{"formula": "C", "sg": "Fd-3m", "case": "germanium–vacancy pair, in the lowest-energy configuration along its migration path", "xc": "DFT (PBEsol)", "remark": "the same calculation in r2SCAN missed its lab check", "lowest principal value of the elastic dipole (positive if it expands the crystal) (charge -2, Fermi level at the valence band top) [eV]": -15.4, "middle principal value of the elastic dipole (positive if it expands the crystal) (charge -2, Fermi level at the valence band top) [eV]": 31.4, "highest principal value of the elastic dipole (positive if it expands the crystal) (charge -2, Fermi level at the valence band top) [eV]": 31.4}
{"formula": "cubic ZnTe", "case": "hydrogen interstitial, in the lowest-energy configuration along its migration path", "xc": "HSE06 hybrid DFT", "remark": "a rival form or path lies close; not checked against measurements", "lowest principal value of the elastic dipole (positive if it expands the crystal) (charge +1, Fermi level at the valence band top) [eV]": 5.0, "middle principal value of the elastic dipole (positive if it expands the crystal) (charge +1, Fermi level at the valence band top) [eV]": 5.0, "highest principal value of the elastic dipole (positive if it expands the crystal) (charge +1, Fermi level at the valence band top) [eV]": 7.1}
{"formula": "anatase TiO2", "case": "cobalt substitutional on titanium, lowest-energy configuration for each charge state", "xc": "DD-r2SCAN", "remark": "the supercell may bias an open shell's anisotropy; not checked against measurements", "lowest principal value of the elastic dipole (positive if it expands the crystal) (charge -2, Fermi level at the valence band top) [eV]": 1.8, "middle principal value of the elastic dipole (positive if it expands the crystal) (charge -2, Fermi level at the valence band top) [eV]": 9.8, "highest principal value of the elastic dipole (positive if it expands the crystal) (charge -2, Fermi level at the valence band top) [eV]": 9.8}
{"formula": "HfO2", "sg": "Pca21", "case": "N on O's site next to Ti on Hf's site, in its lowest form at each charge", "xc": "DD-r2SCAN", "remark": "not checked against measurements", "lowest principal value of the elastic dipole (positive if it expands the crystal) (charge +3, Fermi level at the valence band top) [eV]": -5.6, "middle principal value of the elastic dipole (positive if it expands the crystal) (charge +3, Fermi level at the valence band top) [eV]": -0.4, "highest principal value of the elastic dipole (positive if it expands the crystal) (charge +3, Fermi level at the valence band top) [eV]": 9.1}
{"formula": "β-Si3N4", "sg": "P63/m", "case": "complex formed by a carbon substitutional on nitrogen and a missing nitrogen atom, lowest-energy configuration for each charge state", "xc": "r2SCAN meta-GGA", "remark": "the supercell may bias an open shell's anisotropy; not checked against measurements", "lowest principal value of the elastic dipole (positive if it expands the crystal) (charge -1, Fermi level at the valence band top) [eV]": -8.5, "middle principal value of the elastic dipole (positive if it expands the crystal) (charge -1, Fermi level at the valence band top) [eV]": 3.7, "highest principal value of the elastic dipole (positive if it expands the crystal) (charge -1, Fermi level at the valence band top) [eV]": 9.6}
{"formula": "4H-SiC", "case": "complex formed by an oxygen substitutional on carbon and a missing carbon atom, in the lowest-energy configuration along its migration path", "xc": "DFT (PBEsol)", "remark": "a rival form or path lies close; not checked against measurements", "lowest principal value of the elastic dipole (positive if it expands the crystal) (charge 0) [eV]": -21.8, "middle principal value of the elastic dipole (positive if it expands the crystal) (charge 0) [eV]": 2.8, "highest principal value of the elastic dipole (positive if it expands the crystal) (charge 0) [eV]": 10.3}
{"formula": "InGaZnO4", "sg": "P2/m", "case": "platinum substitutional on gallium, cation-ordered cell, minimum-energy defect configuration for every charge state", "xc": "r2SCAN meta-GGA", "remark": "not checked against measurements", "lowest principal value of the elastic dipole (positive if it expands the crystal) (charge -1, Fermi level at the valence band top) [eV]": 2.4, "middle principal value of the elastic dipole (positive if it expands the crystal) (charge -1, Fermi level at the valence band top) [eV]": 7.4, "highest principal value of the elastic dipole (positive if it expands the crystal) (charge -1, Fermi level at the valence band top) [eV]": 17.2}
{"formula": "zinc blende GaAs", "case": "hydrogen interstitial, in the lowest-energy configuration along its migration path", "xc": "HSE06 hybrid DFT", "remark": "the same calculation in r2SCAN missed its lab check", "lowest principal value of the elastic dipole (positive if it expands the crystal) (charge +1, Fermi level at the valence band top) [eV]": 4.6, "middle principal value of the elastic dipole (positive if it expands the crystal) (charge +1, Fermi level at the valence band top) [eV]": 4.6, "highest principal value of the elastic dipole (positive if it expands the crystal) (charge +1, Fermi level at the valence band top) [eV]": 8.5}